DFT results

crystal	symmetry	case	method	result
Dy3Hg2CdSn2	Cmcm	-	r2SCAN meta-GGA	formation enthalpy -0.61 eV atom⁻¹
Cs3LuSc2O6	Pna21	temperature: 300	r2SCAN meta-GGA	lattice contribution to the thermal conductivity at room temperature, maximized over direction (Boltzmann equation, r2SCAN functional) 0.98 W m⁻¹ K⁻¹; Tr(κL)/3 of the isotopically pure material at room temperature (BTE, r2SCAN functional) 0.86 W m⁻¹ K⁻¹; Γ_4ph/Γ_total of heat-carrying phonons at room temperature (r2SCAN, BTE) 24 %; thermal-conductivity-weighted median phonon mean free path at room temperature from r2SCAN BTE calculations 6.1 nm